First-principles data

dried amorphous SiO2, with strained, exposed Si and 1.4 free OH per nm², Si atom (in C3H7Cl2Si; bonded to C and 2 Cl, and to O of the surface) of reacted Si(nPr)Cl3 (split into C3H7Cl2Si (on O) and Cl (on Si)), coverage 0.69 per nm²; r2SCAN on r2SCAN+rVV10 geometries (remark: one small patch, and a learned potential made the glass; the surface is metastable, as it has a lower form; other products may be lower); ground-state q_Bader(Si) 2.94 e; final-state Bader charge of Si, including the core-hole charge 2.41 e; Bader electrons gained by the adsorbate upon core-hole creation (overestimates the charge transfer) 0.22
Cl–Si(100)(2×1) with one Si–Cl bond per dimer atom, surface Si atom (bonded to Cl and 3 Si, and to N of the adsorbate; 1.8 Å below the adsorbate-free surface's top heavy atom) beside intact adsorbed BuNH2, surface coverage 0.85 nm⁻²; r2SCAN on r2SCAN+rVV10 geometries; ground-state q_Bader(Si) 0.99 e; final-state Bader charge of Si, including the core-hole charge -0.17 e